DFT results

Q: What does r²SCAN+rVV10 give for Sc5SiTe4 [I4/m] (remark: the magnetic order is undecided)?
A: The magnetization M is 0.1 Bohr magnetons per atom.